Computed values

Q: What does r2SCAN+rVV10 give for the clean W(110) surface after uptake of 3.5 S atoms/nm² (0.85 nm^2 surface supercell) (remark: from a provisional projection)?
A: The mean S-W ICOHP (added S bonded to 4 W) is -2.70 eV and the mean S-W bond order ICOBI (added S bonded to 4 W) is 0.43.